DFT results

| Crystal | Case | Method | Remark | Result |
|---|---|---|---|---|
| adsorbed OSiO on Al/Co-terminated CoAl(110) | - | rev-vdW-DF2 | - | shortest interfacial O–Al bond, adsorbate O to surface Al 1.87 Å; shortest interfacial Si–Co bond, adsorbate Si to surface Co 2.15 Å; shortest interfacial Si–Al bond, adsorbate Si to surface Al 2.55 Å; d(O–Si) in the adsorbate 1.61 Å |
| adsorbed Co(CO)3(NO) on a bare α-Al2O3 (0001) surface | adsorbed as the whole molecule, 0.73 per square nanometre | r2SCAN+rVV10 | a bond of the surface opens | closest bonding distance of adsorbate O to surface Al 1.82 Å; closest bonding distance of adsorbate C to surface O 1.33 Å; largest change in d(C–O) from the free to the adsorbed molecule 0.144 Å; largest change in d(Co–C) from the free to the adsorbed molecule 0.122 Å; largest change in d(N–O) from the free to the adsorbed molecule 0.059 Å |